Calculated properties

r²SCAN+U+rVV10 predicts that Rb3Cr2SnBr9 (space group P-3m1) has a magnetic moment of 0.5 μB/atom. r2SCAN meta-GGA predicts that MgMoO4·H2O (space group P-1) has a mean Bader charge (Mg) of 1.78 e, a mean Bader charge (Mo) of 2.75 e, a mean Bader charge (O) of -1.16 e and a mean Bader charge (H) of 0.63 e.